## heavily oxygen-doped 3C-SiC (F-43m) with 1.56% silicon-site substitution (7.6×10²⁰ cm⁻³), periodic array of neutral dopants, at the undoped r2SCAN lattice, second-lowest competing form, site symmetry -43m
r²SCAN results
remark: not checked against measurements
energy relative to the preferred form with site symmetry mm2: 0.58 eV
mean nearest-neighbor distance of O: 1.946 Å
displacement of O from the lattice site: 0.00 Å